Simulation summary

Ca-Ta co-doped h-BN-like AlN (8.33% Ca, 4.17% Ta of cation sites), constrained to be planar, fully relaxed Al42Ca4Ta2N48 supercell, one special quasi-random structure by DFT-PBEsol (remark: not checked against measurements) => a 3.372 angstrom, unit-cell parameter c 4.228 angstrom